First-principles data

DD-PBE0 predicts that interstitial H in amorphous In-Sn oxide (In:Sn = 5:1) (18 sampled sites that can trap electrons, Fermi level at the conduction band minimum) (remark: a learned potential made the glass; not checked against measurements) has a share of sites whose stable charge is +1 of 100 %.